[ωB97M-V with measured sublimation enthalpies] MoCl5(g) + 5/4 N2H4(g) → Mo(s) + 5/4 N2(g) + 5 HCl(g) (remark: this method missed its lab check): ΔrH(298 K) = -2.07 eV
[r²SCAN + Boltzmann transport] CsCl-type NiAl(110) with one adsorbed H atom per cell, 93 Å² surface cell (remark: this method missed its lab check on pure metals): fraction of drift momentum lost in surface scattering, 1 - p (0 if specular) = 0.312, Δρ·d per surface, thick-film limit, averaged over current directions = 4.32 μΩ cm nm, excess resistivity × film thickness per surface, thick-film limit, for current flow along [001] = 3.54 μΩ cm nm, excess resistivity × film thickness per surface, thick-film limit, for current flow along [1-10] = 5.10 μΩ cm nm, effective diffuse-scattering area per defect = 10.0 Å², increase in ρt over the clean surface, normalized to 1 defect per nm² = 1.38 μΩ cm nm
[B2GP-PLYP-D3(BJ)//ωB97X-D3(BJ)] gas-phase DEA reaction WSCl + e⁻ → WS⁻ + Cl (remark: not checked against measurements; includes a large, rough spin-orbit shift; a ground state's spin is unsure; spin-contaminated): thermochemical threshold Eth(0 K) = 3.29 eV
[a collision-limit estimate on PBE0-D3(BJ)] the gas-phase reaction SiI2 → SiI + I (remark: not checked against measurements): upper bound on log10(k∞/s⁻¹) at 200 °C = -14.4, upper bound on log10(k∞/s⁻¹) at 300 °C = -9.1, upper bound on log10(k∞/s⁻¹) at 400 °C = -5.4
[r²SCAN molecular dynamics] bare Si(100), with buckled dimers (p(2×2)), one impact of a neutral 25 eV Ar atom, incident along the normal, aimed at a point 0.1 Å from the highest Si atom, on a line that passes 0.10 Å from Si at the top and 1.82 Å from Si 1.4 Å below the top, slab at 0 K (remark: one trajectory, not a mean): maximum depth d_max of Ar below the topmost host atom (negative above it) = 0.12 angstrom, minimum over time of the distance from the projectile to the nearest Si atom = 1.53 angstrom, max. recoil KE of any Si slab atom = 19.01 eV
[DFT (r2SCAN)] cubic C (space group #227), Fe substitutional, spin-polarized, total moment 1 μB at charge state +1 and 0 μB at charge state 0 (remark: one charge would lose its carrier to a band; such values missed their lab check): PL FWHM (0 K, electron capture, initial charge +1) = 0.21 eV
[harmonic transition-state theory on optB88-vdW//rev-vdW-DF2] conversion of adsorbed WCl6 and adsorbed SiI3 into adsorbed WCl5 and adsorbed SiClI3 on Si-terminated tetragonal WSi2(112) (remark: the same calculation in rev-vdW-DF2 missed its lab check on barriers; only an estimate, as no saddle converged; further bonds break past the saddle): log10 of the forward rate constant in site⁻¹ s⁻¹ at 200 °C and unit coverages = -0.3, log10 of the forward rate constant in site⁻¹ s⁻¹ at 300 °C and unit coverages = 1.9, log10 of the forward rate constant in site⁻¹ s⁻¹ at 400 °C and unit coverages = 3.5
[DFT (LDA)] polar Pca2₁ phase of Hf0.5Zr0.5O2 with 6.25 cat.% Yb and compensating vacancies on 1.56% of O sites, zero stress, single Hf15Zr15Yb2O63 SQS, homogeneous polarization switching via the tetragonal phase (remark: not checked against measurements): energy barrier for polarization reversal = 39.2 meV per formula unit, energy difference between the reversed and initial states at fixed dopant positions = 10.8 meV per formula unit, ½ΔP on switching, c-axis component = 51.8 μC/cm²